C on O's site near the interface of amorphous SiO2 on amorphous InGaZnO4 (model 2), 3.7 Å into the amorphous InGaZnO4 from interface 1 | r2SCAN meta-GGA (remark: one site in one model; shallow levels aren't counted; includes a wider rearrangement of the stack) | stable charge across the gap of amorphous InGaZnO4 6 e
N-precovered Ir(111) (3.7 N per nm²) with adsorbed Ir(PF3)4, 1.61 nm² of surface per periodic cell | rev-vdW-DF2 (remark: an adsorbed state may be short-lived) | net Bader charge on the adsorbate 0.24 e | work function change on adsorption -0.51 eV | highest harmonic wavenumber of the adsorbate 906 cm-1
hexagonal GaN, calcium substituting for gallium next to iron substituting for gallium, charge 0, spin 2, about Cs symmetry, nucleus: Fe with 4 N at 1.82 to 1.95 Å, part of the defect and with the most spin | DD-PBE0 on HSE06 geometries | net spin on the atom (in its Voronoi cell) 3.533 electrons
the reaction CH3C(CH2)CH2* → CH2CCH2* + CH3* on Al/Cu-terminated η2-CuAl(001) (axes b < c < a) | optB88-vdW//rev-vdW-DF2 (remark: the same calculation in rev-vdW-DF2 missed its lab check) | activation barrier from the adsorbed reactant 1.71 eV
1.4×10²¹ cm⁻³ Zn-doped InAlP2 (P-4m2 host, In-site dopant fraction 12.5%), chemically ordered alloy, periodic neutral impurities, r2SCAN lattice of the undoped host, spin-orbit coupling neglected | TASK on r2SCAN geometries (remark: not checked against measurements) | number of free holes per dopant 1
a-SiO2 with 4.1 OH/nm², reaction O-H* + O-SiF3* → (O)2SiF2* + HF (later ligand exchange; following O-H* + SiF4 → O-SiF3* + HF; the grafted Si is bonded to one O of the surface), cell cross-section 1.45 nm² parallel to the surface | r2SCAN+rVV10 (remark: one patch of a glass that a learned potential made) | H-F distance at the transition state (a bond that the reaction forms) 1.45 Å | Si-O distance at the transition state (a bond that the reaction forms) 1.74 Å | H-O distance at the transition state (a bond that the reaction forms) 1.08 Å | O-H distance at the transition state (a bond that the reaction breaks, shorter of two) 1.03 Å | O-H distance at the transition state (a bond that the reaction breaks, longer of two) 1.39 Å | Si-F distance at the transition state (a bond that the reaction breaks) 1.74 Å
the reaction Ta(NH2)I4* → Ta(NH2)I3* + I* on N-terminated ε-TaN(10-11) | optB88-vdW//rev-vdW-DF2 (remark: the same calculation in rev-vdW-DF2 missed its lab check) | activation barrier from the adsorbed reactant 0.05 eV
gaseous Nb(SiH3)F4, name: tetrafluoro(silyl)niobium | CCSD(T)//ωB97X-D3(BJ) (remark: not checked against measurements) | vertical ionization energy 10.40 eV | adiabatic ionization energy (the cation is rearranged) 7.86 eV | vertical electron affinity 1.26 eV | adiabatic electron affinity 2.12 eV | anion vertical detachment energy 2.74 eV
bilayer of GaSe-type Ga2SSe (Se-Ga-Ga-S from the bottom) on GaSe sliding from AbbA BccB to AbbA CaaC stacking, stacking listed bottom to top, anions in uppercase, layers strained to a common in-plane lattice constant | optB86b-vdW (remark: not checked against measurements) | lattice constant 3.727 Å | change in the electrostatic potential step (vacuum above minus below) 48.0 mV | switchable 2D polarization (half the magnitude of the change in the vertical dipole per area) 0.212 pC/m
fluorinated monoclinic ZrO2(001) surface with 7.5 bridging fluorine atoms per square nanometre, recoil ejection of Zr from the surface, Zr kicked along the outward surface normal, bonded by 4 Zr-O and 2 Zr-F bonds, 1.14 Å beneath the topmost atom, 1.07 nm² supercell, T = 0 K | r2SCAN molecular dynamics (remark: not checked against measurements; the free atom's calculated spin isn't the real one's) | outward kinetic energy left to the ZrF2O once it has escaped (estimated after a recoil of 13.94 eV) 0.26 eV | outward kinetic energy left to the ZrF2O once it has escaped (estimated after a recoil of 20.69 eV) 7.16 eV | outward kinetic energy left to the ZrFO once it has escaped (estimated after a recoil of 34.49 eV) 14.61 eV
m-HfO2, rhodium substituting for hafnium, charge +1, spin 1, about C1 symmetry, nucleus: Hf with 7 O at 2.02 to 2.30 Å, 3.45 Å from the atom with the most spin | HSE06 hybrid DFT | net spin on the atom (in its Voronoi cell) 0.001 electrons
ZnInGaO4 [R3m], lead substituting for gallium, ordered model, q = +1, n_def = 1×10²⁰ cm⁻³, without phonon-carrier scattering | r2SCAN + T-matrix and Boltzmann transport (remark: this method missed its lab check on dopants that give free carriers; the defect's scattering is probably a little low; the real, disordered material conducts heat much less well) | mean phonon-defect scattering rate (0.5 THz) 0.033 ns⁻¹ | mean phonon-defect scattering rate (1 THz) 0.71 ns⁻¹ | mean phonon-defect scattering rate (1.5 THz) 6.9 ns⁻¹ | mean phonon-defect scattering rate (2 THz) 47 ns⁻¹ | mean phonon-defect scattering rate (3 THz) 59 ns⁻¹ | mean phonon-defect scattering rate (4 THz) 37 ns⁻¹
2L WSi2N4 (parallel, AbBcBbA BcCaCcB), under 1 GPa of vertical compressive stress, atomic planes lettered upward, capitals mark anions | optB86b-vdW (remark: not checked against measurements) | valence band maximum relative to the vacuum above -5.106 eV | conduction band minimum relative to the vacuum above -3.224 eV
initially bare Si(100), with buckled dimers (p(2×2)), after adding 10.2 Cl per nm², one impact of a neutral 25 eV Xe atom, incident along the normal, on a line that passes 1.55 Å from Cl 0.7 Å below the top and 1.81 Å from Cl 1.9 Å below the top, slab at 0 K, at the moment of the greatest force on the projectile | r2SCAN meta-GGA (remark: not checked against measurements; one trajectory, not a mean) | potential energy (relative to the slab at rest and the projectile far away) 4.46 eV
wurtzite AlN, boron substituting for aluminum next to scandium substituting for aluminum, charge +1, Cs symmetry, atom: the defect's B, with 3 N as neighbours | r2SCAN meta-GGA | on-site force constant (stiffest axis, with all other atoms held) 31.5 eV/Å² | on-site force constant (middle axis, with all other atoms held) 26.8 eV/Å² | on-site force constant (softest axis, with all other atoms held) 17.0 eV/Å²
the aqueous cleavage of the Si-N bond of Si(NH2)3-NHBH2 (a cluster model of SiBN) by HF, 3 further explicit waters, etchant at 1 mol/L, associative path | B3LYP-D4/C-PCM (remark: this method missed its lab check; probably overstates the barrier, as another protonated group would leave first; ωB97M-V's Si-N barriers are far below those from measured etch rates) | Gibbs energy rise at 25 °C (between the two points that set ωB97M-V's barrier) 92.4 kJ/mol